Simulation summary

reaction MoH2(EtCp)2* → MoH(EtCp)2* + H* on Mo(110) precovered with 1.7 (EtCp) per nm², lateral cell area: 1.75 nm² by RPBE//rev-vdW-DF2 => transition-state energy referenced to the vapour-phase reactant -0.32 eV, coverage-induced shift of the transition-state energy from its clean-surface value, both relative to the gas phase 1.64 eV
CH$_{3}$OH* → CH$_{3}$O* + H* on Cp-precovered Ru(0001) (1.9 Cp/nm²), lateral cell area: 1.59 nm² by optB88-vdW//rev-vdW-DF2 (remark: the same calculation in rev-vdW-DF2 missed its lab check on clean surfaces' barriers; any barrier to entering the layer is left out) => transition-state energy referenced to the vapour-phase reactant -0.11 eV
reaction Ir(Me-amd)(CO)2* → Ir(CO)2* + Me-amd* on Ir(111) precovered with 11.2 Al per nm², 1.61 nm² cell, Me-amd: N,N'-dimethylacetamidinate by RPBE//rev-vdW-DF2 (remark: the surface itself rearranges; the search may have missed a lower arrangement of the layer) => transition-state energy referenced to the vapour-phase reactant -1.98 eV
reaction RhCp(CO)2* → Rh(cyclo[CCHCHCHCH])(CO)2* + H* on Rh(100) by optB88-vdW//rev-vdW-DF2 (remark: the same calculation in rev-vdW-DF2 missed its lab check) => transition-state energy referenced to the vapour-phase reactant -3.43 eV